We ran GGA-PBEsol on a slab model of the (100) surface of TiSi (ca. 10 Å thick, outermost silicon exchanged for aluminum) and found that its density of states within about 0.2 eV of the Fermi level is 0.683 states/eV per atom.

When an isolated sheet of TiSnSSe3 in Cm (number of layers: 3) is calculated with optB86b-vdW, the density of states within about 0.2 eV of the Fermi level is 0.229 states/eV per atom.